r²SCAN gives CsAl2I7 (Pnma) a mean atomic volume of 46 Å³/atom.

r2SCAN+U+rVV10 gives YNiO(PO4) (P21/c) a maximum local moment m_max of 1.71 μ_B, a magnetization of 0.00 T and an energy of the lowest non-ferromagnetic order relative to the ferromagnetic state of -1.2 meV per magnetic atom.